Simulation summary

Zn-O bond breaking in Zn(OH)(H$_{2}$O)$_{2}$-OZn(OH)(H$_{2}$O)$_{2}$ by aqueous oxalic acid, (COOH)2, as a cluster model of an oxide of In, Ga, Zn or Sn (IGZO, ITO and the like) (microsolvated by 3 extra waters, 1 mol/L etchant, metal binds the entering ligand first) was studied in ωB97M-V/SMD//B3LYP-D4 (remark: this method missed its lab check; no saddle was found, so a constrained structure stands in for it; includes the metal's uptake of water; the metal may hold too few waters; forms with a further bridge, which can be much lower, were left out), where its ΔE‡_elec (separated reactants → TS2, Zn–O bond formation) equals -155.6 kJ mol⁻¹.
the Si–Cl bond-breaking reaction in water between H$_{3}$PO$_{4}$ and the Si(SiH$_{3}$)$_{3}$–Cl cluster model of halogen-etched Si (3 additional explicit water molecules, 1 M etchant, associative mechanism) was studied in ωB97M-V/SMD//B3LYP-D4 (remark: this method missed its lab check; no saddle was found, so a constrained structure stands in for it), where its E$_{el}$(TS2, Si–Cl cleavage) − E$_{el}$(separated reactants) equals -19.4 kJ mol⁻¹.
Within ωB97M-V/SMD//B3LYP-D4, scission of the boron–oxygen bond of B(OH)F-OSi(OH)$_{3}$, a cluster model of borosilicate glass, by a pair of HF molecules in water (with 3 extra water molecules treated explicitly, 1 mol L⁻¹ preassembled etchant, via an associative pathway) (remark: this method missed its lab check; no saddle was found, so a constrained structure stands in for it) is found to have a ΔE$_{el}$(TS2, B–O cleavage + 3 H transfers) vs. separated reactants of -25.4 kJ mol⁻¹.
Within ωB97M-V/SMD//B3LYP-D4, Si–O scission in Si(OH)F$_{2}$-OH(aq) by F⁻(aq) (3 additional explicit water molecules, 1 M etchant, associative mechanism) (remark: this method missed its lab check) is found to have a ΔE(TS2, 2 H transfers) relative to separated reactants of -5.3 kJ mol⁻¹, an electronic energy of the second intermediate (adduct) relative to the isolated reactants of -11.7 kJ mol⁻¹ and an E$_{elec}$ of the Si–O cleavage/H-transfer transition state TS3 relative to the sum of the isolated reactant energies of -7.2 kJ mol⁻¹.
the aqueous cleavage of the Si-O bond of Si(OH)3-OSi(OH)3 (a cluster model of SiO2) by H3PO4 (no further explicit waters, etchant at 1 mol/L, associative path) was studied in ωB97M-V/SMD//B3LYP-D4 (remark: this method missed its lab check; the vibrations don't confirm a saddle), where its E$_{el}$(TS2, Si–O cleavage) − E$_{el}$(separated reactants) equals 4.7 kJ mol⁻¹.
the breaking of the silicon-silicon bond in Si(OH)$_{3}$-Si(SiH$_{3}$)$_{3}$ (a molecular model of silicon) by the F⁻ ion in water (3 additional explicit water molecules, 1 M etchant, associative mechanism) was studied in ωB97M-V/SMD//B3LYP-D4 (remark: this method missed its lab check; the vibrations don't confirm a saddle), where its second-transition-state electronic energy ΔE measured from the isolated reactants (Si–Si bond scission) equals -50.0 kJ mol⁻¹.
Within ωB97M-V/SMD//B3LYP-D4, Si-Si bond scission by HF$_{2}$⁻(aq) at the SiH$_{2}$-SiH$_{2}$ unit of cyclo-SiH$_{2}$(SiH$_{2}$)$_{5}$ (a molecular model of a-Si) (3 additional explicit water molecules, 1 M etchant, associative mechanism) (remark: this method missed its lab check; no saddle was found, so a constrained structure stands in for it) is found to have a second-transition-state electronic energy ΔE measured from the isolated reactants (Si–Si bond scission) of 32.9 kJ mol⁻¹.